Computed values

## CuIn₂Te₄ (#82), under biaxial strain of +2% in the (100) plane, other dimensions fixed
SCAN results
density of states within about 0.2 eV of the Fermi level: 0.535 states/eV per atom

## HfZrTiN3 (P3m1)
WC results
density of states within about 0.2 eV of the Fermi level: 0.329 states/eV per atom

## NbO₄Ti (#115), constrained to the TiGeO₄ lattice
PBE results
density of states within about 0.2 eV of the Fermi level: 0.523 states/eV per atom
spin polarisation near the Fermi level: 93.66 %
largest spin moment on one atom: 0.509 μB

## omega-phase titanium
LAK results
density of states within about 0.2 eV of the Fermi level: 0.686 states/eV per atom
mean Fermi velocity: 1.981 10⁵ m/s

## CMn₂ReSn (#123)
PW91 results
density of states within about 0.2 eV of the Fermi level: 0.625 states/eV per atom
spin polarisation near the Fermi level: -16.26 %
largest spin moment on one atom: 1.477 μB

## Lu2Pd2Cd (P4/mbm)
PBEsol results
remark: doubtful
density of states within about 0.2 eV of the Fermi level: 0.752 states/eV per atom

## Mn2FeCo (Pmm2), +2% uniaxial strain along [001], other dimensions held
r2SCAN results
remark: doubtful
density of states within about 0.2 eV of the Fermi level: 1.115 states/eV per atom
mean Fermi velocity: 2.774 10⁵ m/s

## B₂InP₃ (#42)
r2SCAN results
remark: doubtful
density of states within about 0.2 eV of the Fermi level: 0.074 states/eV per atom

## B2 MgLa (Pm-3m)
r2SCAN results
density of states within about 0.2 eV of the Fermi level: 1.026 states/eV per atom
mean Fermi velocity: 3.532 10⁵ m/s
shear modulus (Hill average): 21.46 GPa
Young's modulus (Hill average): 53.39 GPa
elastic constant C11: 46.96 GPa
elastic constant C12: 28.65 GPa

## hexagonal InNi₂, under an applied pressure of 2 GPa
r2SCAN results
density of states within about 0.2 eV of the Fermi level: 0.642 states/eV per atom

## CoH₃Zr (#63), treated as non-magnetic
rev-vdW-DF2 results
density of states within about 0.2 eV of the Fermi level: 0.511 states/eV per atom
energy relative to the ferromagnetic start: 0.42 meV per Co atom

## Co3Ni3GeSi2 (Pm), on the lattice of Pd3Ni3GeSi2
LDA results
density of states within about 0.2 eV of the Fermi level: 1.088 states/eV per atom
spin polarisation near the Fermi level: -55.28 %
largest spin moment on one atom: 0.941 μB

## rutile vanadium(IV) oxide (#136)
r2SCAN results
density of states within about 0.2 eV of the Fermi level: 0.451 states/eV per atom
spin polarisation near the Fermi level: 100 %
shear modulus (Hill average): 122.8 GPa
Young's modulus (Hill average): 315.5 GPa
largest spin moment on one atom: 0.888 μB
energy relative to the I4/mmm structure: -100.4 meV/atom

## B2 AuZn (Pm-3m)
r2SCAN results
density of states within about 0.2 eV of the Fermi level: 0.225 states/eV per atom
mean Fermi velocity: 15.88 10⁵ m/s

## Cu2CdSiO4 (P-3m1)
PBE results
density of states within about 0.2 eV of the Fermi level: 0.371 states/eV per atom
spin polarisation near the Fermi level: -38.26 %
largest spin moment on one atom: 0.154 μB

## Fe₂Ni₃Pt₃ (#115), -2% (001) biaxial strain
PBEsol results
density of states within about 0.2 eV of the Fermi level: 0.893 states/eV per atom
spin polarisation near the Fermi level: -54.21 %
largest spin moment on one atom: 2.993 μB
energy relative to the unstrained cell: 10.89 meV/atom
mean in-plane stress, positive in tension: -7.028 GPa

## CrS₄V (#187), strained +2.25% in shear between [112̄0] and [0001]
PBE+D3(BJ) results
density of states within about 0.2 eV of the Fermi level: 0.356 states/eV per atom
spin polarisation near the Fermi level: -22.54 %
largest spin moment on one atom: 0.573 μB
energy relative to the unstrained cell: 0.436 meV/atom
shear stress: 0.382 GPa

## BSi₂V (#160)
PBE results
density of states within about 0.2 eV of the Fermi level: 0.449 states/eV per atom
mean Fermi velocity: 4.627 10⁵ m/s

## MgAlCH (#123), [110] axis strained uniaxially by +0.75%
r2SCAN results
density of states within about 0.2 eV of the Fermi level: 0.066 states/eV per atom
energy relative to the unstrained cell: 0.238 meV/atom
uniaxial stress, positive in tension: 1.082 GPa

## AgGdGe (#189), -0.8% (0001) biaxial strain
PBEsol results
density of states within about 0.2 eV of the Fermi level: 0.160 states/eV per atom
spin polarisation near the Fermi level: -5.96 %
largest spin moment on one atom: 6.807 μB
energy relative to the unstrained cell: 1.306 meV/atom
mean in-plane stress, positive in tension: -1.189 GPa

## zirconium mononitride (ZrN) (#194)
revPBE results
remark: doubtful
density of states within about 0.2 eV of the Fermi level: 0.426 states/eV per atom
mean Fermi velocity: 6.135 10⁵ m/s

## ClCrP (#187)
r²SCAN+rVV10 results
density of states within about 0.2 eV of the Fermi level: 0.769 states/eV per atom
spin polarisation near the Fermi level: 92.05 %
largest spin moment on one atom: 3.833 μB

## LaSi₂Ti (#31), +1% (001) biaxial strain
PBEsol results
density of states within about 0.2 eV of the Fermi level: 0.669 states/eV per atom
energy relative to the unstrained cell: 2.723 meV/atom
mean in-plane stress, positive in tension: 2.140 GPa

## MoS₂Se₄Sn₂ (#164), under an applied pressure of 1.5 GPa
rev-vdW-DF2 results
density of states within about 0.2 eV of the Fermi level: 0.223 states/eV per atom

## B27-titanium monoboride, -1.6% (001) biaxial strain
optB88-vdW results
density of states within about 0.2 eV of the Fermi level: 0.497 states/eV per atom

## ordered Al₀.₇₅In₀.₂₅P (#221)
PBEsol+SOC results
density of states within about 0.2 eV of the Fermi level: 0.443 states/eV per atom

## Si₄TiV (#38), +2.4% (010) biaxial strain
r2SCAN results
density of states within about 0.2 eV of the Fermi level: 0.434 states/eV per atom

## Pt3Cd3Ga2 (Pmm2)
PBEsol results
density of states within about 0.2 eV of the Fermi level: 0.324 states/eV per atom

## NiRu (#123)
r2SCAN results
density of states within about 0.2 eV of the Fermi level: 1.190 states/eV per atom
mean Fermi velocity: 4.264 10⁵ m/s

## α-elemental bismuth, strained +3% in shear between [0001] and [112̄0]
PBE results
remark: doubtful: the average over energy may be far from the value at the Fermi level itself, and can even change the other way
density of states within about 0.2 eV of the Fermi level: 0.085 states/eV per atom

## ClPW (#187)
PBE+D3(BJ) results
density of states within about 0.2 eV of the Fermi level: 0.653 states/eV per atom

## Cr₂HfN₄Ti (#10)
SCAN results
remark: doubtful
density of states within about 0.2 eV of the Fermi level: 0.201 states/eV per atom
spin polarisation near the Fermi level: -91.14 %
largest spin moment on one atom: 2.448 μB